Crystal, Symmetry, Case, Method, Remark, Result
Au replacing Cu at the Σ5 [001](310) symmetrical tilt boundary of fcc Cu, -, "GB coverage: 1 Au/(0.20 nm²), loading: tension along the GB normal, T: 0 K, lateral lattice: fixed, bicrystal: 40 sites, min. width: 3.6 Å, GB spacing: 12 Å", GGA-PBEsol, not checked against measurements; too small to tell from the scatter between runs, change in the ideal tensile strength from the clean boundary's 0.6 %
"Pca2₁ ZrO₂ with 6.25% Eu on cation sites, compensated by vacancies on 1.56% of O sites", -, "fully relaxed, single Zr₃₀Eu₂O₆₃ SQS", GGA-PBEsol, not checked against measurements, lattice constant a 5.263 Å; lattice constant b 5.078 Å; lattice constant c 5.114 Å
the second intermediate in the aqueous cleavage of the Si-Ge bond of Si(OH)3-Ge(SiH3)3 (a cluster model of SiGe) by water, -, "3 further explicit waters, in pure water, associative path; at this point: with the bond broken and a new group on the center", ωB97M-V/SMD//B3LYP-D4, -, intrinsic atomic orbital charge on the central Si 1.96 e; intrinsic atomic orbital charge on the leaving Ge -0.62 e
dissociation of adsorbed (CH₃)₂NNH₂ into adsorbed CH₃N(CH₂)NH₂ and H on Ir(111) with 1.9 preadsorbed Cp ligands per nm², -, slab area 1.61 × 10⁻¹⁴ cm² per cell, harmonic transition-state theory on RPBE//rev-vdW-DF2, "the layer has a lower arrangement that the search missed; may be too fast, as any rise to the separated fragments isn't counted", log10 of the forward rate constant in s⁻¹ (200 °C) 4.8; log10 of the forward rate constant in s⁻¹ (300 °C) 6.2; log10 of the forward rate constant in s⁻¹ (400 °C) 7.2
hexagonal La2O3, P-3m1, "Fe on La's site, net spin 7 μB at charge +2 and 6 μB at charge +1", HSE, one vibration describes it poorly; such values missed their lab check, "effective phonon energy (charge +2, along the +2/+1 configuration coordinate) 16 meV; Huang Rhys factor (charge +1, from the geometry of charge +2) 55; effective phonon energy (charge +1, along the +2/+1 configuration coordinate) 19 meV"
amorphous InZnO_x (In/Zn = 2/1), -, "O atom (of a hydroxyl; neighbours Zn at 2.08 Å (which has 5 O), In at 2.17 Å (6 O), In at 2.32 Å (6 O); H at 0.981 Å; 0.98 Å from the defect) at interstitial H (charge -1; as a hydroxyl; nearest metals In at 2.2 Å, In at 2.5 Å, Zn at 2.5 Å, In at 2.9 Å and Zn at 3.2 Å)", LAK ΔSCF on r2SCAN geometries, "a learned potential made the glass; it may ionize in a larger cell; metals trap two of the electrons, and in HSE06 such forms are almost never as stable as charge +1; without the cell's charged background, about 0.2 eV higher per unit of positive charge", core-level O 1s binding-energy shift (relative to its element's mean in the defect-free film) 1.21 eV
iPr-dad adsorbed on Al-terminated NiAl(100), -, "iPr-dad: 1,4-diisopropyl-1,4-diazabutadiene", RPBE//rev-vdW-DF2, the same calculation in rev-vdW-DF2 missed its lab check, "adsorption energy (negative if bound) -2.08 eV; formation energy (against CH4(g), NH3(g) and H2(g)) 7.51 eV"
an O vacancy near the interface of Al2SiO5 on GaN(0001), -, "2.6 Å into the amorphous Al2SiO5 from interface 1, the Ga face, (0001), of GaN against Al2SiO5, at a site bonded to 2 Si", r²SCAN, one site in one model; shallow levels aren't counted; a nearby site is lower; a lower state of another sort isn't counted; includes a wider rearrangement of the stack; a lower structure may be missing, stable charge with the Fermi level at the VBM of GaN 2 e; stable charge with the Fermi level at the CBM of GaN 0.00 e
amorphous InGaO_x (In/Ga = 2/1), -, "In atom (bonded to 6 O at 2.09 to 2.40 Å), pristine, quenched model 6", r2SCAN with semicore states, "such values missed their lab check, which had only other elements; a learned potential made the glass; the sign means little, as η is near 1", quadrupole coupling C_Q of ¹¹⁵In 132 MHz
"ZnO, layered hexagonal, buckling suppressed by constraint, cation-site dopants Na (4.17%) and In (4.17%)", -, "fully relaxed, single Zn₄₄Na₂In₂O₄₈ SQS", HSE06 on r2SCAN+rVV10 geometries, not checked against measurements, energy relative to the wurtzite phase 109.3 meV per formula unit
calcium fluoride, "Fm3̄m, No. 225", "complex formed by oxygen replacing fluorine and oxygen replacing fluorine, lowest-energy structure taken separately for each charge", DD-r2SCAN, not checked against measurements, transition level above valence band (+1/0) 6.64 eV; pressure coefficient of the transition level's height above the valence band (+1/0) -30 meV/GPa; pressure coefficient of the transition level's depth below the conduction band (+1/0) 101 meV/GPa
the reaction CCHCHCHCHC* → CCHCHCCHC* + H* on Mo/Si-terminated tetragonal MoSi2(110), -, -, rev-vdW-DF2, not checked against measurements, reaction energy (each species adsorbed separately) 0.17 eV
hydroxylated (101) face of α-cristobalite SiO₂ with 4.9 OH nm⁻² present as single silanols, -, "band of the bend of OH bonded to Hf (mixed with the torsion of OH bonded to Si; one mode per cell) at the reacting site after the step Hf-O-H* + ZrCl4 → Hf-O-ZrCl3* + HCl (earlier: HfCl4 binds at O-H and loses Cl as HCl, then H2O replaces the grafted group's Cl with OH, releasing HCl (three times)), computational cell 1.6 nm² in area", r2SCAN+rVV10, not checked against measurements; the product may have lower forms, "infrared intensity (per cell, field normal to the surface) 9.0 km/mol"
bare TiO₂ anatase (101) surface, -, "F atom (bonded to Cl) of intact adsorbed ClF3, 0.86 nm⁻² coverage", r2SCAN+rVV10, "at best metastable, as a reacted form is lower", bond length F-Cl 1.68 Å; height above the adsorbate-free surface's top heavy atom 3.1 Å
silicon oxidation by aqueous H₂O₂ in the cluster approximation (Si-Si bond of Si(SiH₃)₂(OH)-SiH₃), -, "explicit solvation by 4 extra waters, 1 molar etchant, oxidation in more than one elementary step", r2SCAN-D4/SMD//B3LYP-D4, "this method missed its lab check; in ωB97M-V/SMD it lies below a neighboring minimum, so is no barrier from that side", "Gibbs energy of the first transition state relative to the separated reactants (Si-O forms and H transfer, 25 °C) 61.0 kJ/mol"
perovskite BaZrO₃ with 2 La substituting for Ba and 1 Ba vacancy per 8 formula units, -, "most stable configuration found, stress-free, Pm symmetry, pseudocubic setting (a ≤ b ≤ c)", DFT-LDA, "not checked against measurements; the cell is polar, so this may be a frozen ferroelectric's response; includes local shifts around the defects", ionic polarization from formal charges 7.3 μC/cm²